DFT results

Compound  Functional  Remark  Result
amorphous Si₄₉N₁₁H₄₀ (at.%, mass density 1.806 g cm⁻³)  r2SCAN+rVV10  a learned potential made the glass  electronic contribution to the dielectric constant 6.63; zero-frequency dielectric constant 8.42
amorphous (SiO₂)₀.₆₆₇(K₂O)₀.₂(Na₂O)₀.₁₃₃  r2SCAN+rVV10  a learned potential made the glass; this method failed its lab check; its conductivities tend to be low  harmonic Allen-Feldman heat conductivity at 300 K 0.618 W/m·K; thermal diffusivity (300 K) 0.335 mm²/s